Computed values

interstitial O atom beneath the θ-CuAl2(001) surface with Al termination, 1.4 O/nm², most stable site at a depth of 2.15–5 Å; rev-vdW-DF2; height of O above the clean surface's top atoms -3.66 Å; distance from O to the nearest Al 1.87 Å; Bader charge of O -1.83 e
O at a subsurface interstitial site of Pd(100), 1.6 O/nm², most stable site at a depth of 2.15–4.3 Å; rev-vdW-DF2; height of O above the clean surface's top atoms -2.80 Å; distance from O to the nearest Pd 1.96 Å; Bader charge of O -0.69 e
interstitial oxygen beneath the stepped Ir(211) surface, 7 O adatoms per cell (9.6 nm⁻²), the most weakly bound one moved to its preferred subsurface site no deeper than 2.15 Å while the rest remain adsorbed; rev-vdW-DF2 (remark: metastable, as a structure with another adatom moved lies lower); height of O above the clean surface's top atoms -0.49 Å; distance from O to the nearest Ir 2.00 Å; distance from O to the nearest O 2.34 Å; distance from O to the nearest other O of the layer 2.34 Å; Bader charge of O -0.87 e
Rh(111) slab with a single O-for-Rh substitution at 4.3 Å depth, O does not stay on-site when relaxed; rev-vdW-DF2; height of O above the clean surface's top atoms -4.65 Å; displacement of O from the lattice site 1.03 Å; distance from O to the nearest Rh 2.00 Å; Bader charge of O -0.75 e; largest displacement of a host atom 0.07 Å
transition state for diffusion of O into the Si-terminated tetragonal MoSi2(112) surface, weakest-bound O_ads of 4 per cell (4.8 atoms nm⁻²), between its minimum-energy sites on the surface and in the first 2.15 Å below, coadsorbates staying on the surface; rev-vdW-DF2; height of O above the clean surface's top atoms -0.53 Å; distance from O to the nearest Si 1.76 Å; distance from O to the nearest other O of the layer 2.29 Å; Bader charge of O -1.54 e
Pt(111) slab with a single O-for-Pt substitution at 4.6 Å depth, O does not stay on-site when relaxed; rev-vdW-DF2; height of O above the clean surface's top atoms -4.10 Å; displacement of O from the lattice site 1.30 Å; distance from O to the nearest Pt 2.00 Å; Bader charge of O -0.67 e; largest displacement of a host atom 0.27 Å
substitutional O at the Rh site 0.2 Å below the Al/Rh-terminated RhAl(110) surface, O does not stay on-site when relaxed; rev-vdW-DF2 (remark: metastable, as the impurity lies lower away from the site); height of O above the clean surface's top atoms 0.03 Å; displacement of O from the lattice site 1.20 Å; distance from O to the nearest Al 1.97 Å; distance from O to the nearest Rh 2.16 Å; Bader charge of O -1.54 e; largest displacement of a host atom 0.34 Å
O(ads) on the Si-terminated (10-12) face of TaSi2, lowest-energy site at a coverage of 1.0 O/nm²; rev-vdW-DF2; height of O above the clean surface's top atoms -0.10 Å; distance from O to the nearest Si 1.74 Å; distance from O to the nearest Ta 2.11 Å; Bader charge of O -1.38 e
O in place of one Zr atom 4.6 Å below the Si-terminated ZrSi2(021) surface, axes c < a < b, O relaxes off the site; rev-vdW-DF2; height of O above the clean surface's top atoms -4.05 Å; displacement of O from the lattice site 1.62 Å; distance from O to the nearest Si 1.71 Å; Bader charge of O -1.59 e; largest displacement of a host atom 0.34 Å